Crystal  Space group  Case  Theory  Remark  Result  experiment
Al2B2N3As  Pmm2  -  r2SCAN+rVV10  -  calculated band-gap energy 1.07 eV  -
Pd  Fm-3m, No. 225  -  DFT (PBE)  -  DOS within ~0.2 eV of EF 2.243 states/eV per atom; ⟨vF⟩ 2.733 10⁵ m/s; G_VRH 43.59 GPa; Hill-averaged Young's modulus 120.5 GPa; c11 203.2 GPa; c12 154.9 GPa  shear modulus = 46.15 GPa (cubic, 298 K), Young's modulus = 117 GPa (99.5% purity), C11 = 222.13 GPa (single crystal, 293 K, ultrasonic), C12 = 176.04 GPa (single crystal, 300 K)
lithium silver bromide (Li2AgBr3)  C2/m, No. 12  -  DFT (PBEsol)  doubtful: it includes the strain energy of another functional's geometry  formation energy from the elements -1.22 eV/atom  -
intermetallic MoOs2Al  Fm-3m, No. 225  -  MACE-MPA-0 (machine-learned potential)  -  average volume per atom 14.2 Å3/atom  -
intermetallic Hf2PtCu  P4/mmm, No. 123  -  DFT-LDA  doubtful: it includes the strain energy of another functional's geometry  formation energy from the elements -0.54 eV/atom  -
ZrTa2TiSi4  Pmm2  -  PET-OMAD-S (machine-learned potential)  doubtful: it relaxed to a cell whose proportions differ from the given one's by over 8%  formation energy from the elements -0.45 eV/atom  -
intermetallic Au3CuIn4  P2/m, No. 10  -  DFT-LDA  doubtful: it includes the strain energy of another functional's geometry  formation energy from the elements -0.17 eV/atom  -
Ca3MgF8  Cmmm  -  DFT (PBE)  -  formation energy from the elements -3.74 eV/atom  -
Ga2PSb  P3m1  on the lattice of In2PSb  DFT (PBE)  -  B0 16 GPa  -
intermetallic Ti3Al  P6_3/mmc, No. 194  (0001) plane strained biaxially by -0.75%  MACE-MPA-0 (machine-learned potential)  -  minimum optical phonon frequency ω_min at the Γ point (imaginary modes negative) 126.5 1/cm  -
tetragonal PbTiO3  -  ε_biax = -1.5% in the (110) plane, all other strains zero  DFT (PBEsol)  -  minimum optical phonon frequency ω_min at the Γ point (imaginary modes negative) 86.70 1/cm; mean clamped-ion dielectric constant 7.418; directionally averaged long-wavelength refractive index 2.724  unstrained PbTiO3 (P4mm): electronic permittivity = 6.25, refractive index = 2.6977 (at 589 nm)
MoTeC2Se2  P2/m, No. 10  -  SevenNet-0 (machine-learned potential)  doubtful: it relaxed to a cell whose proportions differ from the given one's by over 8%  formation energy from the elements 0.70 eV/atom  -
indium aluminum tin oxide (InAlSn2O6)  R3, No. 146  ε_biax = +1% in the (0001) plane, all other strains zero  DFT-LDA  -  orientationally averaged effective hole mass (harmonic average) 2.225 mₑ  -
Ba2SbNbO6  Pmm2, No. 25  -  rev-vdW-DF2  -  formation energy from the elements -2.64 eV/atom  -
SiWO5  I4mm, No. 107  at 20 GPa  PET-OMat-S (machine-learned potential)  -  average volume per atom 13.4 Å3/atom  -
Bi2MnGeTe5  P3m1, No. 156  -  rev-vdW-DF2  -  average volume per atom 30.5 Å3/atom  -